Al₃As₂Sb (space group #119), (001) biaxial strain, ε∥ = -4.5%, ε⊥ = 0 by PET-OMat-S (machine-learned potential) → energy relative to the unstrained cell 49.23 meV/atom, mean in-plane stress, positive in tension -7.507 GPa
Ti₂ZrSSe₅ (space group #156) by r2SCAN+D3(BJ) → lowest optical phonon at the zone centre (negative if imaginary) 24.00 cm⁻¹
intermetallic TiAg₃ (space group #194), (0001) biaxial strain, ε∥ = +2%, ε⊥ = 0 by MACE-MPA-0 (machine-learned potential) (remark: without LO-TO splitting) → top optical phonon 177 cm⁻¹
CdAg₂GeSe₂Te₂ (space group #42) by r2SCAN → volume 29 Å³ per atom